Computed values

[r2SCAN+rVV10//rev-vdW-DF2] the reaction Si3H8* + Br* → SiH3SiH2SiH2* + HBr* on Si-terminated tetragonal MoSi2(112) precovered with 6.5 Br per nm², 1.24 nm² cell (remark: the same calculation in rev-vdW-DF2 missed its lab check on clean surfaces' barriers; the surface itself rearranges; the layer rearranges into a higher form than its reference, and a lower one may exist; the layer has a lower arrangement that the search missed; the barrier may be too high, as the path starts above the reactants' lowest state): reverse activation energy relative to the separately adsorbed products = 1.34 eV